DFT results

We ran r2SCAN meta-GGA on SnZnCu2S4 [P-42c] and found that its electron DOS effective mass is 0.13 m₀, its conduction band effective density of states N_c at 300 K is 1.1e+18 per cm³, its energy separation to the next conduction band is 0.90 eV, its hole effective mass m_h* is 0.81 m₀, its DOS effective mass m*_DOS (holes) is 1.1 m₀ and its 300 K effective density of valence-band states N_V is 2.7e+19 per cm³.